Calculations on a surface O atom (bonded to 2 Hf, and to Ta of the adsorbate; 0.6 Å below the adsorbate-free surface's top heavy atom; one of 2 alike) beside the adsorbed product of the step O-H* + Ta(NtBu)(NEt2)3 → O-Ta(NtBu)(NEt2)2* + HNEt2 on monoclinic HfO2(001) hydroxylated to 7.6 bridged OH groups/nm² (coverage 0.95 × 10¹⁴ cm⁻²) with r2SCAN+rVV10 (remark: the product may have lower forms) yield a shortest bond length O-Hf of 2.03 Å, a longest bond length O-Hf of 2.12 Å and a bond length O-Ta (to the adsorbate) of 2.16 Å.
With PBE0-D3(BJ) on r2SCAN+rVV10 geometries, we obtain for one H2O molecule in glassy La2Si2O7 (at one cell's bottleneck, in a ring of 2 La, 4 Si and 6 O atoms, centred 1.7 Å from the nearest atom of the undisturbed glass, closest contact H to O 1.52 Å) (remark: not checked against measurements; a learned potential made the glass; for the intact gas, which may also react with the glass; a lower path may be missing; the energy may include a settling of the glass; a lower site may be missing) a barrier to diffusion (highest point of the easiest path through the glass, relative to the lowest site) of 1.92 eV.
Calculations on phosphorus interstitial migration in Pd (#225) with PBEsol on rescaled r2SCAN geometries (remark: not checked against measurements; run without spin, though r2SCAN would give the crystal moments) yield a migration barrier for diffusion in three dimensions (without zero-point energy) of 1.51 eV and a migration barrier for diffusion in three dimensions (with zero-point energy from r2SCAN) of 1.48 eV.
With hybrid DFT (HSE06), we obtain for interstitial platinum in Ge-I (electrically neutral) (remark: from a small supercell, whose images affect the defect strongly; rough, as an atom is too loosely held to be harmonic) an on-site force constant of Pt (softest direction) of 1.6 eV/Å², an on-site force constant of Pt (intermediate direction) of 7.5 eV/Å² and an on-site force constant of Pt (stiffest direction) of 7.5 eV/Å².
With DFT (r2SCAN), we obtain for Li on Zr's site in amorphous Cu50Zr50 (mean over sites) (remark: not checked against measurements; a learned potential made the glass; only 1 site gave a value; sites were chosen for an easy hop of the host's atom) a binding energy to a neighbouring Zr vacancy (positive if they attract) of 0.02 eV and a barrier to hop into a neighbouring Zr vacancy of 0.32 eV.
With HSE06 ΔSCF on r2SCAN+rVV10 geometries, we obtain for a surface Zn atom (bonded to 3 O, and to N of the adsorbate; 1.1 Å below the adsorbate-free surface's top heavy atom) beside the adsorbed product of the step O-H* + Sn(iPr)(NMe2)3 → O-Sn(iPr)(NMe2)2* + HNMe2 on hydroxyl-covered wurtzite-type ZnO(0001) bearing 5.6 bridge-bonded OH groups per square nanometer (coverage 0.92 × 10¹⁴ cm⁻²) (remark: its lab check passed, but had no case like this; the slab has an unscreened polarization field; the slab's own field lowers the top's lines by roughly 0.2 eV against the substrate's; the product may have lower forms) a core-level Zn 2p3/2 binding-energy shift (relative to the substrate's own line) of 0.12 eV.
Calculations on the reaction O-H* + SnMe(NMe2)3 → O-SnMe(NMe2)2* + HNMe2 (first ligand exchange) on hydroxylated rutile SnO2(110) with 4.7 terminal and 4.7 bridging OH groups per nm² (cell cross-section 1.29 nm² parallel to the surface) with rev-vdW-DF2//r2SCAN+rVV10 (remark: not checked against measurements; sensitive to the slab's thickness) yield an adsorption energy before reaction (negative if bound) of -1.00 eV, a reaction energy (from the separated reactants to the separated products) of -1.08 eV, a reaction energy (from the separated reactants to the separated products, at the best site found) of -1.09 eV, a reaction energy (from the separated reactants to the adsorbed products, before desorption) of -1.58 eV and a desorption energy of the gaseous product of 0.50 eV.
With harmonic transition-state theory on optB88-vdW//rev-vdW-DF2, we obtain for the reaction CH3CH(CH3)NCCH3* → CH3C(CH3)NCCH3* + H* on Al/Cu-terminated θ-CuAl2(101) (remark: the same calculation in rev-vdW-DF2 missed its lab check on barriers) a log10 of the forward rate constant in s⁻¹ (200 °C) of -0.4, a log10 of the forward rate constant in s⁻¹ (300 °C) of 1.9, a log10 of the forward rate constant in s⁻¹ (400 °C) of 3.6 and a log10 of the backward rate constant in s⁻¹ (300 °C, per site at unit coverages) of 7.4.
With r2SCAN+rVV10, we obtain for the reaction O-AlMeCl* + H2 → O-AlHCl* + CH4 (co-reactant's ligand exchange; following O-H* + AlMe2Cl → O-AlMeCl* + CH4; the grafted Al is bonded to one O and one OH of the surface) on α-cristobalite SiO2(101) at a hydroxyl coverage of 4.9 nm⁻² (one OH per silanol Si) (calculated in a cell of 1.63 square nanometers) a length of the new Al-H bond in the product of 1.57 Å.
Calculations on NiGe (Pnma) (MnP-type structure, axes b < a < c, in tension along [100], other stresses relaxed) with DFT (r2SCAN) yield a shortest Ni-Ni distance (among the unstrained crystal's neighbours, at the highest stress) of 2.61 Å, a longest Ni-Ni distance (among the unstrained crystal's neighbours, at the highest stress) of 3.37 Å, a shortest Ni-Ge distance (among the unstrained crystal's neighbours, at the highest stress) of 2.42 Å and a longest Ni-Ge distance (among the unstrained crystal's neighbours, at the highest stress) of 2.53 Å.
With RPBE on r2SCAN geometries, we obtain for cadmium diffusion via vacancies in tantalum carbide TaC (#225) (on the Ta sublattice, in a pair with one Ta vacancy) (remark: not checked against measurements) a solute-vacancy binding energy (positive if they attract) of -0.05 eV.
Calculations on an In atom (bonded to 5 O at 2.08 to 2.25 Å) in amorphous InGaO_x (In/Ga = 3/1) (quenched, defect-free, sample ID 7) with DFT (r2SCAN) (remark: such values missed their lab check, which had only other elements; a learned potential made the glass) yield a quadrupole coupling C_Q of ¹¹⁵In of 313 MHz and a field-gradient asymmetry η of 0.54.
With DFT (r2SCAN), we obtain for an O atom (bonded to 2 In and 1 Zn; 3.64 Å from the defect) at an O vacancy with one H 4.4 Å away (charge +1; as H on metal; the missing O was bonded to 2 Ga and 1 Zn; the metals nearest to the vacant site are Ga at 1.8 Å, Ga at 2.0 Å, Zn at 2.7 Å, Zn at 2.9 Å and Zn at 3.2 Å) in amorphous InGaZnO4 (cooled at 3 K/ps) (remark: not checked against measurements; a learned potential made the glass; without the cell's charged background, about 0.2 eV higher per unit of positive charge; with the core hole its sign may differ) an initial-state O 1s binding-energy shift (relative to its element's mean in the defect-free film) of -0.47 eV and an initial-state O 1s binding-energy shift (relative to the same atom without the defect) of 0.18 eV.
With DFT (r2SCAN), we obtain for Na_Ni in a-Ni50Ta50 (unweighted average over sites) (remark: a learned potential made the glass) a Bader charge of Na of 0.70 e, a Bader volume of Na of 6.5 Å³, a magnetic moment of Na of 0 μB and a distance from Na to its nearest atom of 2.43 Å.
With optB86b-vdW on r2SCAN geometries, we obtain for a substitutional scandium impurity at the titanium site in titanium nitride TiN (#225) (rich limits from the elemental reference phases or the onset of spontaneous vacancy formation, neglecting secondary compound phases) (remark: not checked against measurements) a solution energy (Ti-rich, Sc from bulk Sc) of -1.26 eV and a solution energy (N-rich, Sc from bulk Sc) of -3.77 eV.
Calculations on an O atom (bonded to 2 In and 1 Zn at 1.91 to 2.10 Å) in amorphous In-Zn oxide (In:Zn = 1:2) (defect-free, quenched sample 5) with DFT (r2SCAN) (remark: such values missed their lab check; a learned potential made the glass) yield a quadrupole coupling C_Q of ¹⁷O of 4.84 MHz and a field-gradient asymmetry η of 0.25.
Calculations on the 19 O atoms (those within 4 Å of the defect) at an O vacancy holding one H (charge -1; as H on metal; the missing O was bonded to 3 Ga; nearest metals Ga at 1.6 Å, Ga at 1.9 Å, Ga at 2.1 Å, Ga at 3.2 Å and Ga at 3.4 Å) in non-crystalline Ga2O3 with DFT (r2SCAN) (remark: not checked against measurements; a learned potential made the glass; metals trap two of the electrons; without the cell's charged background, about 0.2 eV higher per unit of positive charge) yield a mean initial-state O 1s binding-energy shift (relative to the same atoms without the defect) of -0.07 eV.
Calculations on AlH(N(CH3)2)2 adsorbed on Al-terminated NiAl(100) with RPBE//rev-vdW-DF2 (remark: the same calculation in rev-vdW-DF2 missed its lab check on binding energies) yield a harmonic free energy of adsorption at 10 Pa (200 °C) of -0.37 eV, a harmonic free energy of adsorption at 10 Pa (300 °C) of -0.05 eV and a harmonic free energy of adsorption at 10 Pa (400 °C) of 0.27 eV.
With HISS + one-dimensional multiphonon theory with HSE06 coupling, we obtain for a substitutional palladium impurity at the zirconium site in m-ZrO2 (spin-polarized, total moment 1 μB at charge state +1 and 0 μB at charge state 0) (remark: the same atoms are lower as another defect; the host also self-traps holes; such values missed their lab check badly, and real capture can be far faster) a direct multiphonon capture cross-section at 300 K (hole capture at charge 0) of 8.3e-15 cm².
With DFT (r2SCAN), we obtain for Ir migration by the vacancy mechanism in NiSi2 (Fm-3m) (starting from Ir on Si's site and a vacancy of Si, whose lowest pair has Ir moved to Ni's site) (remark: this method missed its lab check; may not be converged with the cell's size; an upper bound) an activation energy of diffusion at a fixed vacancy concentration of 1.63 eV.
With r2SCAN + one-dimensional multiphonon theory with HSE06 coupling, we obtain for a substitutional cobalt impurity at the lanthanum site in hexagonal La2O3 (N↑ − N↓ equivalent to 3 μB at q = -1 and 2 μB at q = -2, higher-lying local minimum at q = -1) (remark: it has rearranged away from the named sites; a real capture probably passes through an excited state; such values missed their lab check badly, and real capture can be far faster) a direct multiphonon capture cross-section at 300 K (electron capture at charge -1) of 6.3e-18 cm².
With PBEsol ΔSCF on r2SCAN geometries, we obtain for the boron-copper pair (B_Ga–Cu_Ga) in zinc-blende GaAs (charge 0, atom: B with 4 As at 2.13 to 2.18 Å, part of the defect) (remark: such values missed their lab check, which had only other elements; the ground state's spin is unsure; one k-point can split like atoms by about 0.3 eV; less sure, as charge may have moved towards the hole) a core-level B 1s binding-energy shift (relative to B on Ga's site at charge 0) of -0.21 eV.
With DFT (r2SCAN), we obtain for a Ga atom (bonded to 4 O; 3.50 Å from the defect) at an O vacancy (charge 0; the missing O was bonded to 2 Ga and 1 Zn; nearest metals Ga at 1.6 Å, Ga at 1.7 Å, Zn at 2.6 Å, Ga at 3.0 Å and Ga at 3.3 Å) in amorphous GaZnO_x (Ga/Zn = 5/1) (remark: not checked against measurements; a learned potential made the glass; with the core hole its sign may differ) an initial-state Ga 1s binding-energy shift (relative to its element's mean in the defect-free film) of 0.02 eV and an initial-state Ga 1s binding-energy shift (relative to the same atom without the defect) of 0.15 eV.
With PBEsol on rescaled r2SCAN geometries, we obtain for a free-standing wire, 1.14 nm across and running along [110], of intermetallic TiAl (#123) (Miller indices of the 4-atom cell, 18 atoms per periodic unit, composition Al9Ti9) (remark: not checked against measurements) an excess energy over the bulk crystal (0 K) of 0.752 eV/atom and an excess energy per nominal surface area (0 K) of 2.17 J/m².